According to DFT-r2SCAN, a neutral Se vacancy in Er2ZnSe4 (R-3m) (Se-rich) has an E_f of 3.78 eV.